Computed values

LDA+SOC predicts that Mn2Zr2CGe2 [I4/mmm] has a magnetic moment per atom of 0.3 μ_B/atom.
HSE06+D3 gives AsH4Br [P4/nmm] an atomic volume of 14 Å³/atom.
r²SCAN gives MgMn2GeO6 [R3] (on the lattice of MgMn2SnO6) a max. atomic spin moment ms of 4.410 μB.
r²SCAN gives SrCrO2 [P4/mmm] (-1% biaxial strain in the (100) plane) a max. atomic spin moment ms of 3.352 μB, a strain-induced change in total energy of 2.510 meV atom⁻¹ and an average in-plane stress (σxx + σyy)/2 (tensile > 0) of -2.737 GPa.
GGA-PBEsol predicts that CaCdCu4O6 [P21/m] has an atomic volume of 12 Å³/atom.
GGA-PBEsol gives Zn7CuO8 [P4/mmm] a B0 of 189 GPa.
MACE-MPA-0 (machine-learned potential) gives AgCo3CuAl3 [P4mm] a formation enthalpy of -0.1 eV atom⁻¹.
r2SCAN+rVV10 predicts that TiVPt2Se8 [P2/m] has a formation enthalpy of -0.7 eV atom⁻¹.
PBEsol+DMFT predicts that Pd3Cu2 [R-3m] has a largest screened d-shell local moment in the paramagnetic phase of 0.107 μB, a largest instantaneous d-electron local moment of 0.665 μB and a m*/m_band of 1.142.
r²SCAN gives Pb2SnZnS4 [Pm] a calculated bandgap of 1.5 eV.
PET-OMat-S (machine-learned potential) gives V6MoFe [P4/mmm] an atomic volume of 13 Å³/atom.
PBE0 predicts that Cu2BiInSe4 [I-42m] has a calculated minimum direct band gap of 2.246 eV and a median of the energy distribution of optical transitions of 4.893 eV.